Hf$_{2}$SnPtS$_{8}$ [P2/m] (-2.4% strain along the [100] axis, no transverse cell relaxation) was studied in HSE06@PBE, where its computed lowest direct band-gap energy E$_{dir}$ equals 1.522 eV.
GeSi$_{2}$O$_{6}$ [C222] (under biaxial strain of +3.6% in the (100) plane) was studied in r2SCAN+SOC, where its computed lowest direct band-gap energy E$_{dir}$ equals 4.993 eV.
Within HSE06@PBE, SrPbGeO$_{4}$ [P2$_{1}$2$_{1}$2$_{1}$] (remark: doubtful: the k-points may have missed a band edge, or a crossing of bands) is found to have a computed lowest direct band-gap energy E$_{dir}$ of 4.854 eV.
Within GGA-PBE, BaAg$_{2}$TiSe$_{4}$ [I222] is found to have a computed lowest direct band-gap energy E$_{dir}$ of 0.262 eV.